Calculated properties

crystal	symmetry	method	remark	highest zone-center phonon [cm⁻¹]
hexagonal BaNi2Al9 intermetallic	P6/mmm	r2SCAN meta-GGA	without LO-TO splitting	450